reaction Hf(HN(CH3)2)(N(CH3)2)3(NH2)* → Hf(N(CH3)2)3(NH2)* + HN(CH3)2* on Hf/N-terminated HfN(100); rev-vdW-DF2; Hf-N bond length in the transition state (breaking bond) 3.04 Å; imaginary frequency of the transition state (magnitude, rigid slab) 24 cm-1; net Bader charge of the adsorbate at the transition state -0.68 e; E_ZPE(TS) − E_ZPE(IS) -0.05 eV